| formula | symmetry | system | method | remark | result |
|---|---|---|---|---|---|
| Rh3Ni (100) | I4/mmm, No. 139 | 5.6 Å thick film | DFT-PBEsol | - | specific surface energy 2.72 J m-2 |
| CaH2O2 | P-3m1, No. 164 | neutral interstitial calcium, 70-atom supercell, elemental reference states | DFT-HSE06 | doubtful: it includes the strain energy of another functional's geometry | defect formation energy 3.34 eV |
| VMn2Zn | P4/mmm | - | DFT-r2SCAN | doubtful | mean density of states in a window of roughly ±0.2 eV centred on E_F 0.462 states/eV per atom; average v_F 4.547 10⁵ m/s; spin polarization near E_F 3.30 %; Voigt–Reuss–Hill shear modulus 69.26 GPa; Young's modulus E in the Hill approximation 162.2 GPa; second-order elastic constant C11 147.8 GPa |
| Sr3P2 | P-3m1 | (10-10) surface, 17.6 Å film | DFT-HSE06 | - | calculated lowest direct band-gap energy E_dir 0.488 eV |
| Co3Ga2Al2 | R-3m | (0001) surface, 6.4 Å film | DFT-r2SCAN | - | mean density of states in a window of roughly ±0.2 eV centred on E_F 0.714 states/eV per atom |
| La3CrAlS7 | P63 | - | DFT-HSE06 | doubtful | calculated maximum gap around the Fermi energy 1.809 eV |
| Ti2W5 | R-3m, No. 166 | - | optB88-vdW | - | mean density of states in a window of roughly ±0.4 eV centred on E_F 0.858 states/eV per atom |
| Ba3FeN3 | P63/m | C substituting for N, 1 in 12 | DFT-HSE06 | doubtful: it includes the strain energy of another functional's geometry | energy of substitution 2.33 eV |